First-principles data

crystal  space group  case  functional  remark  result
Mo  Im-3m  free-standing 1.18 nm diameter [111] nanowire, 19 atoms per repeat, 300 K, current along the wire  DFT-r2SCAN  not checked against measurements  conductance in the ballistic limit 18.1 G₀; Sharvin conductance per unit cross section G_Sh/A 1.29 ×10¹⁵ S/m²; conductance per unit cross section relative to bulk in the ballistic limit 1.07; σ/σ_bulk in the constant relaxation time approximation with τ = τ_bulk 0.740
TaN  P-6m2  free-standing 0.73 nm diameter [10-10] nanowire, 20 atoms per unit cell, composition Ta10N10, T = 300 K, transport along the wire axis  RPBE on rescaled r2SCAN geometries  not checked against measurements  conductance in the ballistic limit (Fermi energy shifted by -0.2 eV) 1.40 G₀; conductance in the ballistic limit (Fermi energy shifted by -0.1 eV) 1.28 G₀; conductance in the ballistic limit (Fermi energy shifted by +0.1 eV) 0.953 G₀; conductance in the ballistic limit (Fermi energy shifted by +0.2 eV) 0.863 G₀